Calculated properties

cubic perovskite CsCdF3 by DFT (PBEsol) (remark: doubtful) -> hole eff. mass (directional harmonic avg.) 1.051 m_0
SbGaO3 (P4mm) by DFT-LDA -> hole eff. mass (directional harmonic avg.) 0.561 m_0
InAl2B2As5 (P1), P1 order with 63% unlike pairs by DFT (PBEsol) -> hole eff. mass (directional harmonic avg.) 0.392 m_0, energy measured from that of the Cm ordering with an unlike-pair fraction of 37% -20.28 meV per atom
SrBi2SnO6 (R3), -2.4% biaxial strain in the (10-10) plane by DFT (r2SCAN) (remark: doubtful) -> hole eff. mass (directional harmonic avg.) 4.937 m_0